At the r²SCAN level, the sodium interstitial at the interface between SiO₂ and the Si₀.₅Ge₀.₅(001) substrate (1.62 x 10^14 cm^-2) (remark: a nearly equal site gives another shift; energies inside the insulator are largely the cost of charging the slab; a lone dopant may differ; an idealized interface; this method failed its lab check) shows an energy relative to the main interface site (as an interstitial, in the interior of Si0.5Ge0.5) of 1.95 eV, an energy relative to the main interface site (as an interstitial, in the interface) of 0.00 eV and an energy relative to the main interface site (as an interstitial, in the interior of SiO2) of 1.08 eV.